Calculated properties

r2SCAN predicts that β-Ba3Ge4 (space group P42/mnm) has a nearest-neighbour Ge–Ge distance of 2.56 Å and a minimum Ba–Ge interatomic distance of 3.27 Å.
r2SCAN+U gives Br5ClCs2Pu (space group Cm) a minimum Pu–Cl interatomic distance of 2.59 Å, a minimum Pu–Br interatomic distance of 2.76 Å and a minimum Cs–Cl interatomic distance of 3.80 Å.
r2SCAN+rVV10 gives RbAgGa2Br8 (space group P-3) a minimum Ga–Br interatomic distance of 2.33 Å, a minimum Ag–Br interatomic distance of 2.84 Å and a minimum Rb–Br interatomic distance of 3.84 Å.
r2SCAN predicts that AgCuSr2 (space group P21/m) has a minimum Cu–Ag interatomic distance of 2.69 Å and a minimum Sr–Ag interatomic distance of 3.24 Å.
r2SCAN predicts that YFe6Sn6 (space group Immm) has a nearest-neighbour Fe–Fe distance of 2.70 Å, a minimum Fe–Sn interatomic distance of 2.70 Å and a minimum Y–Sn interatomic distance of 3.01 Å.
r2SCAN predicts that Ti4WC4N (space group R-3m) has a minimum Ti–C interatomic distance of 2.14 Å, a minimum Ti–N interatomic distance of 2.16 Å and a minimum W–C interatomic distance of 2.16 Å.
r2SCAN gives Sc6Ni5Sn (space group Cmmm) a minimum Sc–Ni interatomic distance of 2.69 Å and a minimum Sc–Sn interatomic distance of 2.87 Å.
r2SCAN+rVV10 gives Cl6HgPuRb2 (space group P-1) a minimum Pu–Cl interatomic distance of 2.58 Å, a minimum Hg–Cl interatomic distance of 3.31 Å and a minimum Rb–Cl interatomic distance of 3.32 Å.
r2SCAN predicts that Ag7MgZn5 (space group Imm2) has a nearest-neighbour Zn–Zn distance of 2.54 Å, a minimum Ag–Zn interatomic distance of 2.64 Å, a nearest-neighbour Ag–Ag distance of 2.77 Å and a minimum Mg–Ag interatomic distance of 3.12 Å.
r2SCAN+rVV10 predicts that Ga3AlCl6 (space group Cmc21) has a minimum Al–Cl interatomic distance of 2.13 Å and a minimum Ga–Cl interatomic distance of 2.61 Å.
r2SCAN predicts that KV10S16 (space group P2/c) has a minimum V–S interatomic distance of 2.28 Å and a minimum K–S interatomic distance of 3.29 Å.
r2SCAN predicts that ScIrTe (space group F-43m) has a minimum Ir–Te interatomic distance of 2.73 Å and a minimum Sc–Ir interatomic distance of 2.73 Å.
r2SCAN+rVV10 gives Cs3NaSc2Cl9 (space group P-3m1) a minimum Sc–Cl interatomic distance of 2.49 Å, a minimum Na–Cl interatomic distance of 2.71 Å and a minimum Cs–Cl interatomic distance of 3.61 Å.
r2SCAN+rVV10 gives K2CdBr3Cl (space group Immm) a minimum Cd–Cl interatomic distance of 2.59 Å, a minimum Cd–Br interatomic distance of 2.70 Å and a minimum K–Br interatomic distance of 3.21 Å.
r2SCAN gives NiPaRh2 (space group P4/mmm) a minimum Ni–Rh interatomic distance of 2.79 Å and a minimum Pa–Rh interatomic distance of 2.79 Å.
r2SCAN predicts that Y2IrPtAl4 (space group Amm2) has a minimum Ir–Al interatomic distance of 2.54 Å, a minimum Pt–Al interatomic distance of 2.55 Å, a minimum Y–Ir interatomic distance of 2.88 Å and a minimum Y–Pt interatomic distance of 2.90 Å.
r2SCAN+rVV10 predicts that Cl8Na2SrZr (space group P2/m) has a minimum Zr–Cl interatomic distance of 2.47 Å, a minimum Na–Cl interatomic distance of 2.67 Å and a minimum Sr–Cl interatomic distance of 2.75 Å.
r2SCAN predicts that Ga3Sn4 (space group C2/m) has a nearest-neighbour Ga–Ga distance of 2.65 Å and a minimum Ga–Sn interatomic distance of 2.85 Å.
r2SCAN predicts that HgZnS2 (space group Pna21) has a minimum Zn–S interatomic distance of 2.33 Å and a minimum Hg–S interatomic distance of 2.56 Å.
r2SCAN gives AlPt2Rh8 (space group C2/m) a minimum Rh–Al interatomic distance of 2.65 Å, a nearest-neighbour Rh–Rh distance of 2.65 Å and a minimum Rh–Pt interatomic distance of 2.69 Å.
r2SCAN gives CaLaO6SbSr (space group P-1) a minimum Sb–O interatomic distance of 1.98 Å, a minimum Ca–O interatomic distance of 2.34 Å, a minimum La–O interatomic distance of 2.34 Å and a minimum Sr–O interatomic distance of 2.49 Å.
r2SCAN gives Ni2SnTi (space group P63/mmc) a nearest-neighbour Ni–Ni distance of 2.46 Å, a minimum Ni–Sn interatomic distance of 2.51 Å and a minimum Ni–Ti interatomic distance of 2.60 Å.
r2SCAN gives MgPt3 (space group Pm-3m) a minimum Mg–Pt interatomic distance of 2.78 Å.
r2SCAN gives GeMnRhRu (space group F-43m) a minimum Mn–Rh interatomic distance of 2.60 Å, a minimum Mn–Ru interatomic distance of 2.60 Å and a minimum Ru–Ge interatomic distance of 2.60 Å.
r2SCAN predicts that Ag4Pd7Pt (space group P-1) has a nearest-neighbour Pd–Pd distance of 2.75 Å, a minimum Pd–Ag interatomic distance of 2.76 Å, a nearest-neighbour Ag–Ag distance of 2.77 Å and a minimum Pd–Pt interatomic distance of 2.77 Å.
r2SCAN predicts that Hf2Rh5Ta (space group Pbam) has a minimum Ta–Rh interatomic distance of 2.60 Å and a minimum Hf–Rh interatomic distance of 2.70 Å.
r2SCAN predicts that CCrFeGa (space group P-3m1) has a minimum Fe–C interatomic distance of 1.95 Å, a minimum Cr–C interatomic distance of 1.99 Å and a minimum Fe–Ga interatomic distance of 2.61 Å.
r2SCAN gives Au3Ba2Ge5 (space group Ibam) a minimum Au–Ge interatomic distance of 2.64 Å, a nearest-neighbour Ge–Ge distance of 2.65 Å and a minimum Ba–Ge interatomic distance of 3.47 Å.
r2SCAN predicts that InPd (space group Cmcm) has a minimum Pd–In interatomic distance of 2.74 Å.
r2SCAN predicts that C3V2Y4Zn3 (space group C2/c) has a minimum V–C interatomic distance of 1.97 Å, a nearest-neighbour Zn–Zn distance of 2.42 Å and a minimum Y–C interatomic distance of 2.47 Å.
r2SCAN gives Nb2PdPt3 (space group Pmm2) a minimum Pd–Pt interatomic distance of 2.78 Å and a minimum Nb–Pt interatomic distance of 2.79 Å.
r2SCAN+rVV10 gives C7H12N6 (space group P-1) a minimum H–N interatomic distance of 1.02 Å, a minimum C–H interatomic distance of 1.08 Å, a minimum C–N interatomic distance of 1.29 Å and a nearest-neighbour C–C distance of 1.40 Å.